Calculated properties

Task: estimate the hybrid DFT (HSE06) result for cubic LaPt3 (Pm-3m).
Answer: calculated band-gap energy 0.00 eV